DFT results

Calculations on a shorted SrRuO3(001)/KNbO3(001)/SrRuO3(001) MFM stack (tetragonal P4mm ferroelectric, SrO electrode termination) (17 cation planes thick, ending in NbO2, cubic perovskite SrRuO3 strained to fit the film, abrupt single-domain model, planes counted from the interface that the polarization points away from) with r2SCAN+rVV10 (remark: not checked against measurements) yield a polar cation–anion offset (out of plane, cation plane no. 13) of 0.09 Å, a polar cation–anion offset (out of plane, cation plane no. 14) of 0.05 Å, a polar cation–anion offset (out of plane, cation plane no. 15) of 0.06 Å, a polar cation–anion offset (out of plane, cation plane no. 16) of 0.01 Å and a polar cation–anion offset (out of plane, cation plane no. 17) of -0.01 Å. Calculations on a shorted SrRuO3(001)/PbTiO3(001)/SrRuO3(001) MFM stack (tetragonal P4mm ferroelectric, SrO electrode termination) (21 cation planes thick, ending in TiO2, cubic perovskite SrRuO3 strained to fit the film, abrupt single-domain model, planes counted from the interface that the polarization points away from) with r2SCAN+rVV10 (remark: not checked against measurements) yield a polar cation–anion offset (out of plane, cation plane no. 13) of 0.19 Å, a polar cation–anion offset (out of plane, cation plane no. 14) of 0.23 Å, a polar cation–anion offset (out of plane, cation plane no. 15) of 0.19 Å, a polar cation–anion offset (out of plane, cation plane no. 16) of 0.23 Å, a polar cation–anion offset (out of plane, cation plane no. 17) of 0.19 Å and a polar cation–anion offset (out of plane, cation plane no. 18) of 0.23 Å.